Computed values

compound  symmetry  theory  shear modulus (Hill average) [GPa]  Young's modulus (Hill average) [GPa]  Poisson's ratio (Hill average)  longitudinal speed of sound in a polycrystal [km/s]  transverse speed of sound in a polycrystal [km/s]  elastic Debye temperature [K]
monoclinic TaNbVN3  Pm  MACE-MPA-0 (machine-learned potential)  131.0  346.0  0.321  7.092  3.643  558.5